## Bi4ZnO9 [P2/c], (11-1) surface
r2SCAN meta-GGA results
E_surf: 0.48 J m-2

## K2CdO2(010) [No. 60]
r2SCAN meta-GGA results
E_surf: 0.54 J m-2

## Zr2Si [I4/mcm], (112) surface
r2SCAN meta-GGA results
E_surf: 2.15 J m-2

## Sc7V9O24(1-31) [No. 1]
r²SCAN+U+rVV10 results
E_surf: 1.35 J m-2

## BaAg2S2(0001) [No. 164]
r²SCAN+rVV10 results
E_surf: 0.55 J m-2

## CuAuTe4 [P2/c], (110) surface
r²SCAN+rVV10 results
E_surf: 0.52 J m-2

## Ta3Os2(130) [No. 35]
r2SCAN meta-GGA results
E_surf: 3.11 J m-2

## CdZn2Te3(130) [No. 44]
r²SCAN+rVV10 results
E_surf: 0.52 J m-2

## AgMnBr4 [P21/c], (001) surface
r²SCAN+rVV10 results
E_surf: 0.12 J m-2

## Zr7GeO16(011) [No. 1]
r2SCAN meta-GGA results
E_surf: 1.20 J m-2

## hexagonal molybdenum disilicide(0001)
r2SCAN meta-GGA results
E_surf: 2.12 J m-2

## TiAuAl2 [P4/mmm], (111) surface
r2SCAN meta-GGA results
E_surf: 1.63 J m-2

## manganese metasilicate(110) [No. 15]
r²SCAN+U results
E_surf: 0.84 J m-2

## La3Au7Ge4 [C2/m], (100) surface
r2SCAN meta-GGA results
E_surf: 0.89 J m-2

## NaAgGeO3(120) [No. 19]
r2SCAN meta-GGA results
E_surf: 0.52 J m-2

## Hf8C2O(100) [No. 12]
r2SCAN meta-GGA results
E_surf: 2.13 J m-2

## RbGdHgS3(130) [No. 63]
r²SCAN+rVV10 results
E_surf: 0.43 J m-2

## Ca2AuSi3(110) [No. 69]
r2SCAN meta-GGA results
E_surf: 1.07 J m-2

## GePN3(10-1) [No. 4]
r2SCAN meta-GGA results
E_surf: 1.36 J m-2

## Ag6HgIn [Amm2], (011) surface
r2SCAN meta-GGA results
E_surf: 0.73 J m-2

## MgZr3Ni8(11-26) [No. 160], spin-unpolarized
r2SCAN meta-GGA results
E_surf: 2.18 J m-2

## AuGa(210) [No. 62]
RPBE results
E_surf: 0.48 J m-2

## CsBSe3(010) [No. 14]
r2SCAN meta-GGA results
E_surf: 0.14 J m-2

## Pd4Au3Al(100) [No. 139]
r2SCAN meta-GGA results
E_surf: 1.39 J m-2